Calculated properties

| crystal | space group | case | method | result | measured |
|---|---|---|---|---|---|
| Pb2Sn2Se2STe | Cm | +3% biaxial strain in the (001) plane, other dimensions held | PET-OMat-S (machine-learned potential) | lowest Γ-point phonon frequency excluding acoustic modes (imaginary reported as negative) 23.81 cm⁻¹ | - |
| CaMg2Ag2 | I4/mmm | -1% biaxial strain in the (100) plane | PBEsol+D3 | computed E_gap 0.00 eV | - |
| Ta2NbPd | P4/mmm | - | PET-OMat-S (machine-learned potential) | stiffness matrix element C44 58.10 GPa; VRH Poisson's ratio 0.357; aggregate compressional wave velocity VP 4.491 km/s; transverse acoustic velocity vT in polycrystalline form 2.118 km/s; θD from the mean sound velocity 273.9 K | - |
| Hf2C | R-3m | - | mBEEF | V/N 15.9 Å³ per atom | - |
| YScAu2Ge2 | P3m1 | - | AM05 | computed E_gap 0.00 eV | - |
| CuSc2O | R3m | +3% biaxial strain in the (0001) plane | WC | electronic density of states near the Fermi level (within about 0.2 eV) 0.720 states/eV per atom; Fermi velocity averaged over the Fermi surface 2.361 10⁵ m/s | - |
| LN-type zinc tin trioxide | - | - | B1WC | computed lowest direct bandgap 2.945 eV | band gap 3.4 eV |
| Mg3BAsO3 | P63/mmc | - | r2SCAN50 | computed E_gap 3.62 eV | - |
| Cd4MgZnSe5Te | Cm | - | N12 | computed lowest direct bandgap 0.772 eV | - |
| Mg2NiN2 | Fmmm | - | DFT (r2SCAN) | net spin moment 0.00 μB/atom | - |
| ZnScTlSSe3 | P1 | - | hybrid DFT (HSE06) | computed E_gap 1.96 eV | - |
| Y3InN | Pm-3m | +2.25% biaxial strain in the (001) plane | DFT (PBEsol) | computed E_gap 0.00 eV | - |